First-principles data

compound; symmetry; system; theory; remark; net spin moment [μB per atom]
CoFe; -; (100) film, ca. 8 Å thick, outermost iron exchanged for manganese; DFT-LDA; -; 2.39
IrCo; C2/m; -; GGA-PBEsol; doubtful; 0.48